[r2SCAN+rVV10] ordered In₀.₅Al₀.₅Te [R3m, rhombohedral]: elastic shear modulus = 15 GPa, Young's modulus of elasticity = 38 GPa
[DFT (r2SCAN)] Ti5Mn3Co2 [R-3m]: elastic shear modulus = 98 GPa, Young's modulus of elasticity = 253 GPa
[DFT (r2SCAN)] CoMnB₂ [Pmma, orthorhombic]: elastic shear modulus = 169 GPa, Young's modulus of elasticity = 417 GPa
[DFT (r2SCAN)] Cd3InCr8AsSe3S12 [Pm]: elastic shear modulus = 34 GPa
[DFT (r2SCAN)] ordered Zr₀.₅Ti₀.₅CrSn₀.₅Ge₀.₅ [Pmc2₁, orthorhombic]: elastic shear modulus = 52 GPa, Young's modulus of elasticity = 134 GPa
[DFT (r2SCAN)] Sm2Co2Si2B [C2/m]: elastic shear modulus = 70 GPa, Young's modulus of elasticity = 172 GPa
[r2SCAN+U] GaIn₃Fe₆MnGeO₁₈ [Pnn2, orthorhombic]: elastic shear modulus = 71 GPa, Young's modulus of elasticity = 188 GPa
[r2SCAN+rVV10] Si3O4N2H2 [C2/c]: elastic shear modulus = 32 GPa, Young's modulus of elasticity = 79 GPa